formula	space group	case	functional	remark	result
Sc2BiS	No. 166	-	r2SCAN+rVV10	-	V/N 21.7 Å³ per atom
NaHg2In2	No. 139	-	r2SCAN+rVV10	with most of the surface rearranged	Wulff shape elongation 1
Mg3O2(OH)2	No. 164	-	r2SCAN+rVV10	-	shear modulus μ 60 GPa; Young's modulus 148 GPa
Zn3Mn2Ta4O16	P1	(1-10) surface	DFT (r2SCAN)	may be polar	surface energy 1.07 J/m²